formula  system  method  remark  Bader atomic charge of In [e]  summed ligand Bader charge [e]  outward shift of the In atom [Å]  bond length from the In atom to its nearest bonded surface atom [Å]  number of bonds still linking the In atom to the surface
clean In<sub>2</sub>O<sub>3</sub>(111), bixbyite (D5_3) structure  top In atom (originally bonded to 5 O) carrying 2 HCOO (the surface has 2 H on its O atoms), in-plane supercell area: 1.78 nm2  r2SCAN+rVV10  a state may be metastable  1.98  -1.46  0.07  2.09  4